## Ge2MoO6 [C2/c]
r²SCAN+U results
net magnetic moment μ: 0.2 μB per atom

## orthorhombic perovskite SmScO3
PBEsol results
f-electron excitation energy to the unoccupied bands in the Hubbard-I approximation: 7.4 eV

## NbSi15B8P8 [C2]
r²SCANh results
average volume per atom: 15 Å³ per atom

## magnesium zinc tin oxide MgZnSnO4 [P4322], carriers: electrons
HSE06 with spin-orbit coupling where it matters, at 300 K results
electron density-of-states effective mass (HSE06): 0.30 mₑ